Simulation summary

- the aqueous cleavage of the Si-O bond of Si(OCH2CH3)3-OCH2CH3 by acid hydrolysis with H3O⁺, 3 further explicit waters, etchant at 1 mol/L, an alternative to the lowest path found, associative path: LC-ωPBE-D3(BJ)/SMD//B3LYP-D4 (remark: this method missed its lab check; probably too high, as the hydronium must stay beside the bond) Gibbs energy barrier at 25 °C (largest rise from the reactants or any minimum reached first) 86.4 kJ/mol
- aqueous cleavage of the Si-N bond of Si(OPO(OH)2)(OH)2-NHSiH3 (a cluster model of nitride in phosphoric acid) by F⁻, with 3 extra explicit water molecules and 1 M etchant, via an associative route: PBE0-D3(BJ)/SMD//B3LYP-D4 (remark: this method missed its lab check; ωB97M-V's Si-N barriers are far below those from measured etch rates) Gibbs energy barrier at 25 °C (largest rise from the reactants or any minimum reached first) 36.3 kJ/mol, log10 of the Eyring rate per bond in s⁻¹ (25 °C, 1 mol/L of etchant) 6.4
- Si-N cleavage reaction in the SiN_x wet etch by aqueous H2SO4 (model cluster Si(OH)3-NHSiH3), 3 additional explicit water molecules, 1 M preassociated etchant, associative pathway: ωB97M-V/C-PCM//B3LYP-D4 (remark: this method missed its lab check; ωB97M-V's Si-N barriers are far below those from measured etch rates) Gibbs energy barrier at 25 °C (largest rise from the reactants or any minimum reached first) 29.7 kJ/mol, log10 of the Eyring rate per bond in s⁻¹ (25 °C, 1 mol/L of preassociated etchant) 7.6
- aqueous HF2⁻ etch step that breaks the Al-N bond of [Al(OH)3-NH2]⁻ (model cluster for AlN in caustic solution), 1 M etchant, 3 more waters treated explicitly, bond from the metal to the incoming group forms first: ωB97M-V/C-PCM//B3LYP-D4 (remark: this method missed its lab check; continuum solvation is poor at so high a charge; the metal has fewer neighbors than in many solids, so may react far more easily than its film; the metal may hold too few waters; ωB97M-V's barriers on metals are below measured ones) Gibbs energy barrier at 25 °C (largest rise from the reactants or any minimum reached first) 15.0 kJ/mol, log10 of the Eyring rate per bond in s⁻¹ (25 °C, 1 mol/L of etchant) 10.2
- aqueous cleavage of the Si-F bond of Si(OSiH3)3-F (a cluster model of fluorinated SiO2) by acid hydrolysis with H3O⁺, associative alternative to the lowest reaction path identified, at 1 M etchant with 3 more explicit waters: ωB97M-V/C-PCM//B3LYP-D4 (remark: this method missed its lab check; probably too high, as the hydronium must stay beside the bond) Gibbs energy barrier at 25 °C (largest rise from the reactants or any minimum reached first) 126.4 kJ/mol
- aq. HO2⁻ oxidation of SiH(SiH3)2-SiH3 (Si-Si bond, Si cluster model), stepwise oxidative pathway, 1 M etchant, 3 added explicit waters: ωB97M-V/C-PCM//B3LYP-D4 (remark: this method missed its lab check) Gibbs energy barrier at 25 °C (largest rise from the reactants or any minimum reached first) 34.1 kJ/mol, log10 of the Eyring rate per bond in s⁻¹ (25 °C, 1 mol/L of etchant) 6.8
- the aqueous cleavage of the Si-H bond of Si(OSiH3)3-H (a cluster model of silicon's native oxide) by OH⁻ with N(CH3)4⁺, 3 further explicit waters, etchant at 1 mol/L, its parts already together, associative path: LC-ωPBE-D3(BJ)/SMD//B3LYP-D4 (remark: this method missed its lab check) Gibbs energy barrier at 25 °C (largest rise from the reactants or any minimum reached first) 49.1 kJ/mol, log10 of the Eyring rate per bond in s⁻¹ (25 °C, 1 mol/L of preassociated etchant) 4.2
- the aqueous cleavage of the Si-N bond of Si(NH2)F2-NHSiH3 (a cluster model of silicon nitride) by F⁻, 3 further explicit waters, etchant at 1 mol/L, an alternative to the lowest path found, associative path: ωB97M-V/SMD//B3LYP-D4 (remark: this method missed its lab check; ωB97M-V's Si-N barriers are far below those from measured etch rates) Gibbs energy barrier at 25 °C (largest rise from the reactants or any minimum reached first) 63.0 kJ/mol
- the aqueous cleavage of the Si-N bond of Si(OSiH3)(NH2)2-NHSiH3 (a cluster model of silicon oxynitride) by HF, 3 further explicit waters, etchant at 1 mol/L, associative path: r2SCAN-D4/SMD//B3LYP-D4 (remark: this method missed its lab check; probably overstates the barrier, as another protonated group would leave first; ωB97M-V's Si-N barriers are far below those from measured etch rates) Gibbs energy barrier at 25 °C (largest rise from the reactants or any minimum reached first) 59.6 kJ/mol, log10 of the Eyring rate per bond in s⁻¹ (25 °C, 1 mol/L of etchant) 2.4
- Si–O bond cleavage in SiF3-OB(OH)2 (a borosilicate glass cluster model) by OH⁻ in aqueous solution, with 3 extra explicit water molecules and 1 M etchant, via an associative route: ωB97M-V/SMD//B3LYP-D4 (remark: this method missed its lab check) Gibbs energy barrier at 25 °C (largest rise from the reactants or any minimum reached first) 64.1 kJ/mol, log10 of the Eyring rate per bond in s⁻¹ (25 °C, 1 mol/L of etchant) 1.6
- hydrolysis of the Si–N bond in the silicon nitride cluster model Si(OH)3-NH2 by water in aqueous solution, in pure water, 3 extra waters treated explicitly, associative pathway other than the most favorable one found: ωB97M-V/C-PCM//B3LYP-D4 (remark: this method missed its lab check; ωB97M-V's Si-N barriers are far below those from measured etch rates) Gibbs energy barrier at 25 °C (largest rise from the reactants or any minimum reached first) 61.8 kJ/mol
- the aqueous cleavage of the Si-Si bond of Si(OH)2F-SiH3 (a cluster model of silicon) by HF2⁻, 3 further explicit waters, etchant at 1 mol/L, associative path: DLPNO-CCSD(T)/CBS//B3LYP-D4 plus ωB97M-V/SMD solvation (remark: this method missed its lab check) Gibbs energy barrier at 25 °C (largest rise from the reactants or any minimum reached first) 68.8 kJ/mol, log10 of the Eyring rate per bond in s⁻¹ (25 °C, 1 mol/L of etchant) 0.7
- reaction of the HF2⁻ anion with B(OH)2–NHSiH3 (model compound for SiBN) that cleaves the B–N linkage in water, with 3 extra explicit water molecules and 1 M etchant, via an associative route: LC-ωPBE-D3(BJ)/SMD//B3LYP-D4 (remark: this method missed its lab check) Gibbs energy barrier at 25 °C (largest rise from the reactants or any minimum reached first) 73.9 kJ/mol, log10 of the Eyring rate per bond in s⁻¹ (25 °C, 1 mol/L of etchant) -0.2
- Ge-O hydrolysis step in acidic wet etching of GeO2 (modeled by the Ge(OH)3-OGe(OH)3 cluster) with aqueous H3O⁺, with 3 extra explicit water molecules and 1 M etchant, via an associative route: ωB97M-V/C-PCM//B3LYP-D4 (remark: this method missed its lab check; probably too high, as the hydronium must stay beside the bond) Gibbs energy barrier at 25 °C (largest rise from the reactants or any minimum reached first) 66.8 kJ/mol, log10 of the Eyring rate per bond in s⁻¹ (25 °C, 1 mol/L of etchant) 1.1
- the aqueous cleavage of the Si-O bond of SiF3-OSi(CH3)3 (a cluster model of a silylated oxide or low-k film) by HF2⁻, 3 further explicit waters, etchant at 1 mol/L, associative path: ωB97M-V/C-PCM//B3LYP-D4 (remark: this method missed its lab check; rough, as its top isn't a saddle) Gibbs energy barrier at 25 °C (largest rise from the reactants or any minimum reached first) 41.9 kJ/mol, log10 of the Eyring rate per bond in s⁻¹ (25 °C, 1 mol/L of etchant) 5.5
- the aqueous cleavage of the Si-Ge bond of SiF3-GeH3 (a cluster model of SiGe) by HF2⁻, 3 further explicit waters, etchant at 1 mol/L, associative path: LC-ωPBE-D3(BJ)/SMD//B3LYP-D4 (remark: this method missed its lab check; ωB97M-V's barriers for Ge and SiGe are far above those from measured etch rates) Gibbs energy barrier at 25 °C (largest rise from the reactants or any minimum reached first) 59.9 kJ/mol, log10 of the Eyring rate per bond in s⁻¹ (25 °C, 1 mol/L of etchant) 2.3